tetragonal GaAlZnSe4 (I-4) / PBEsol / hole mass (harmonic mean over directions): 0.334 m_e
orthorhombic FeS2 (Pnnm), in the FeSe2 lattice / MS2 / hole mass (harmonic mean over directions): 1.428 m_e
Ta2O5 (Pmm2), +3.6% biaxial strain in the (001) plane, other dimensions held / PBEsol / hole mass (harmonic mean over directions): 1.914 m_e / energy relative to the unstrained cell: 44.06 meV/atom / mean in-plane stress, positive in tension: 15.47 GPa
trigonal ZnCdMgS3 (P3m1) / PBE / hole mass (harmonic mean over directions): 0.465 m_e / shear modulus (Hill average): 21.26 GPa / Young's modulus (Hill average): 56.87 GPa / elastic constant C11: 90.89 GPa / elastic constant C12: 42.02 GPa
GaIn4AlTe3Se3, 2D form, ε_biax = -0.75% in plane / r2SCAN / hole mass (harmonic mean over directions): 3.056 m_e / energy relative to the unstrained cell: 1.044 meV/atom / mean in-plane stress, positive in tension: -0.588 N/m
monoclinic Al5Ga3N8 (Cm), -1.5% biaxial (001) strain at constant perpendicular cell length / PBEsol / hole mass (harmonic mean over directions): 0.649 m_e / energy relative to the unstrained cell: 7.544 meV/atom / mean in-plane stress, positive in tension: -7.487 GPa
hexagonal YBe2N2Cl (P-6m2), in the Be2ScN2Cl lattice / PBEsol (remark: doubtful) / hole mass (harmonic mean over directions): 0.985 m_e
RbCaInP2 (P-4m2) / PBE (remark: doubtful) / hole mass (harmonic mean over directions): 4.041 m_e
ilmenite-type SnZnO3 (R-3), +2% equibiaxial strain in (0001) / PBEsol / hole mass (harmonic mean over directions): 3.155 m_e / energy relative to the unstrained cell: 9.448 meV/atom / mean in-plane stress, positive in tension: 6.694 GPa
monoclinic Zn5Mg3Te8 (Pm) / LAK / hole mass (harmonic mean over directions): 0.382 m_e
tetragonal WPbBa2O6 (I4/m) / PBEsol / hole mass (harmonic mean over directions): 0.411 m_e
tetragonal SnZn4SiO8 (I-4) / PBE (remark: doubtful) / hole mass (harmonic mean over directions): 3.795 m_e
Pb2Hg2Se3Te (Pm) / PBE (remark: doubtful) / hole mass (harmonic mean over directions): 0.838 m_e
tetragonal AlScLa2O6 (I4/m), uniaxial strain ε = +1% along [100] / PBEsol / hole mass (harmonic mean over directions): 0.965 m_e / energy relative to the unstrained cell: 0.801 meV/atom / uniaxial stress, positive in tension: 2.364 GPa
Al2AsSbO8 (P222) / PBE+D3 / hole mass (harmonic mean over directions): 4.868 m_e
Zr2SbAs3S12 (Pm) / PBE (remark: doubtful) / hole mass (harmonic mean over directions): 1.029 m_e
orthorhombic Sn2ZnO5 (Cmcm) / PBE (remark: doubtful) / hole mass (harmonic mean over directions): 1.273 m_e
double perovskite InAgCs2F6 (Fm-3m), uniaxial strain ε = -3% along [001] / PBEsol / hole mass (harmonic mean over directions): 1.810 m_e / energy relative to the unstrained cell: 2.935 meV/atom / uniaxial stress, positive in tension: -1.491 GPa
orthorhombic Sn2PbBaO6 (Amm2), +1% biaxial (001) strain at constant perpendicular cell length / r2SCAN (remark: doubtful) / hole mass (harmonic mean over directions): 1.455 m_e
hexagonal Hf3Si3N8 (P-6) / PBEsol / hole mass (harmonic mean over directions): 3.332 m_e
ScNbO4 (Cmmm), +3.6% shear strain between [100] and [001] / PBE / hole mass (harmonic mean over directions): 2.038 m_e
cubic perovskite ZrPbO3 / TPSS (remark: doubtful) / hole mass (harmonic mean over directions): 1.573 m_e
cubic AlN (F-43m), under 3 GPa pressure / WC (remark: doubtful) / hole mass (harmonic mean over directions): 0.664 m_e
Rb2AgSbCl6 (Fm-3m) / r2SCAN / hole mass (harmonic mean over directions): 0.386 m_e
cubic Sc2CdO4 (Fd-3m) / LDA (remark: doubtful) / hole mass (harmonic mean over directions): 0.854 m_e
PbCdSn2S4 (C2/m) / LDA (remark: doubtful: the gap is so narrow that the bands may be inverted) / hole mass (harmonic mean over directions): 0.225 m_e
KCoO2 (Cmme), +2% biaxial strain in the (001) plane / LDA (remark: doubtful) / hole mass (harmonic mean over directions): 9.003 m_e
MnI2, 2D form, -2% uniaxial strain along the shortest lattice vector / PBE / hole mass (harmonic mean over directions): 0.534 m_e / largest spin moment on one atom: 4.196 μB
monoclinic GeO2 (C2/c), -0.5% equibiaxial strain in (001) / PBEsol+D3(BJ) (remark: doubtful) / hole mass (harmonic mean over directions): 5.284 m_e
3R-InCuO2 / revPBE (remark: doubtful) / hole mass (harmonic mean over directions): 3.190 m_e
orthorhombic Mg2BaS3 (Cmcm) / PBEsol (remark: doubtful) / hole mass (harmonic mean over directions): 1.642 m_e
trigonal AlGaBN3 (P3m1), under 4.5 GPa pressure / PBE / hole mass (harmonic mean over directions): 0.680 m_e